Simulation summary

Crystal  Space group  System  Functional  Calculated direct band gap [eV]
ScSiNO2  Imma, no. 74  -  DFT-HSE06  2.885
ordered Si0.5Sn0.5  F-43m, no. 216  +1.5% biaxial strain in the (111) plane  evGW0@r²SCAN  1.104